In experiments on unstrained BN (hexagonal, P63/mmc), the band gap is 6.0 eV (direct). Within HSE06@PBE, h-BN (space group P63/mmc) (-2.4% uniaxial strain along [11-20], other dimensions held) is found to have a computed E_gap of 4.90 eV.
Within AM05, Ca2AuN (space group No. 225) (at 7.5 GPa) (remark: doubtful: the gap is so narrow that the bands may be inverted) is found to have a mh* (harmonic average over directions) of 0.222 m0.